With B2GP-PLYP-D3(BJ)//ωB97X-D3(BJ), we obtain for the gas-phase dissociative ionization e⁻ + RhF2(NH2) → RhF2⁺ + NH2 + 2 e⁻ (remark: not checked against measurements; a ground state's spin is unsure) an Eth (thermochemical, 0 K) of 12.61 eV. Calculations on Sb(Ge) in argutite (germanium oxide) with DD-RSH-CAM (remark: a further charge may be stable; this method missed its lab check) yield a most positive stable charge of 1 e and a lowest value of q among the stable charge states of 0.00 e.